First-principles data

r2SCAN on HSE06 geometries predicts that a Fe$_{i}$ center in m-HfO$_2$ (charge +3, spin 3/2, about Ci symmetry, nucleus: Fe with 4 O at 1.81 to 1.85 Å and 2 Hf at 2.58 to 2.59 Å, part of the defect and with the most spin) (remark: transition-metal guests' couplings missed their lab check; the orbital term is left out, and may be large) has an isotropic hyperfine constant a of iron-57 of 3.67 MHz and an anisotropic ⁵⁷Fe hyperfine coupling constant b (A∥ = a + 2b) of -4.60 MHz.
DD-PBE0 on HSE06 geometries gives H$_{i}$-Fe$_{i}$ in Si (charge +1, spin 1, about Cs symmetry, nucleus: Fe with 9 Si at 2.30 to 2.83 Å, part of the defect and with the most spin) (remark: transition-metal guests' couplings missed their lab check; the orbital term is left out, and may be large) an isotropic hyperfine constant a of iron-57 of -14.8 MHz and an anisotropic ⁵⁷Fe hyperfine coupling constant b (A∥ = a + 2b) of -3.45 MHz.
HSE06 predicts that a Fe$_{Si}$ center in 4H-SiC (4H polytype, charge 0, spin 2, on the hexagonal site of Si, about Cs symmetry, nucleus: Fe with 4 C at 1.98 Å, part of the defect and with the most spin) (remark: transition-metal guests' couplings missed their lab check; the orbital term is left out, and may be large) has an isotropic hyperfine constant a of iron-57 of -9.86 MHz and an anisotropic ⁵⁷Fe hyperfine coupling constant b (A∥ = a + 2b) of -2.02 MHz.